Computed values

We ran r²SCAN on HSE06 geometries on In on Si's site in diamond cubic Si [Fd-3m] (charge 0, spin 1/2, about Cs symmetry, nucleus: Si with 4 Si at 2.35 to 2.36 Å, 6.14 Å from the atom with the most spin, mean of 2 alike) (remark: the cell is far too small for this state; the isotropic part lacks core polarization) and found that its isotropic ²⁹Si hyperfine coupling a is -4.37 MHz and its axial ²⁹Si hyperfine coupling b (A∥ = a + 2b) is -2.95 MHz.